Computed values

| Compound | Symmetry | Case | Method | Result |
|---|---|---|---|---|
| AgTeS2 | Pmn2_1, orthorhombic | at 1 gigapascals | r²SCAN | lattice constant a 3.599 Å; lattice constant b 7.459 Å; lattice constant c 7.183 Å; density 5.160 g/cm³; mean distance to the nearest neighbour 2.366 Å; shortest distance from Te to its first shell of neighbours 2.316 Å |
| GaAl5P5As | P3m1, trigonal | - | r²SCAN | lattice constant a 3.892 Å; lattice constant c 19.06 Å; density 2.885 g/cm³; mean distance to the nearest neighbour 2.374 Å |
| pyrite-type MgSe2 | - | - | r2SCAN+D3(BJ) | lattice constant a 6.419 Å; density 4.578 g/cm³; mean distance to the nearest neighbour 2.482 Å; shortest distance from Mg to another atom 2.704 Å |
| In7GaSe4S4 | P3m1 | - | r2SCAN+D3(BJ) | lattice constant a 3.907 Å; lattice constant c 33.12 Å; density 4.998 g/cm³; mean distance to the nearest neighbour 2.562 Å; shortest distance from Ga to its first shell of neighbours 2.437 Å; longest distance from Ga to its first shell of neighbours 2.616 Å |